DFT results

Formula  Symmetry  Case  Method  Remark  Result
InCuAu<sub>2</sub>  I4/mmm, tetragonal  (100) facet, 6.3 Å thick film  PBEsol  -  workfunction 4.58 eV
Ga<sub>3</sub>In<sub>3</sub>SSe<sub>5</sub>  -  Pb-on-Ga substitution (Pb<sub>Ga</sub>) (next to 1 In, 2 S and 1 Se) in a sheet, substituted fraction x = 1/9  PBEsol  -  energy of substitution 1.32 eV
HfPdCu  I4mm  (110) surface, 9.5 Å film  HSEsol  -  workfunction 4.38 eV
Ge<sub>4</sub>SeTe<sub>2</sub>S  Cm, monoclinic  -  PBEsol  -  optical reflectivity at a wavelength of 589 nm 69.42 %; imaginary refractive index (589 nm) 5.140; refractive index at 193 nm 1.132; imaginary refractive index (193 nm) 2.231
Zn<sub>4</sub>Ag<sub>3</sub>CuHf<sub>4</sub>Mg<sub>4</sub>  P-43m, cubic  -  PET-OMat-S (machine-learned potential)  -  S-wave velocity of the polycrystalline material 2.222 km/s; θ<sub>D</sub>^el 282.6 K
ZnAuYLa  P4mm, tetragonal  (110) facet, 7.7 Å thick film  HSE06  doubtful: it includes the strain energy of another functional's geometry  surface energy 0.95 J/m²
In<sub>2</sub>Sc<sub>3</sub>Y<sub>3</sub>N<sub>8</sub>  P2/m, monoclinic  neutral In-site vacancy (V<sub>In</sub>) (site 2 of 2), supercell size: 32 atoms  PBEsol  doubtful: the moment doesn't fit the electron count, so bands are partly filled on this k-mesh  net spin magnetisation per cell 2.757 μ_B; max. atomic spin moment m<sub>s</sub> 0.287 μ_B
TiV2MoSi2  Pm  -  PBEsol  -  N(E) within ~0.4 eV of E<sub>F</sub> 0.728 states/eV per atom; isotropic shear modulus μ (Hill approximation) 56.05 GPa; Hill Young's modulus E<sub>H</sub> 152.9 GPa; Poisson's ratio ν<sub>H</sub> in the Hill approximation 0.364; longitudinal sound speed in the polycrystalline material 6.553 km/s; S-wave velocity of the polycrystalline material 3.026 km/s